Calculated properties

formula & system & method & electron effective mass [mₑ] \\
\hline
monoclinic In₂Ge₂O₇ & shear strain of +3% between the [001] and [010] directions & r2SCAN meta-GGA & 0.26 \\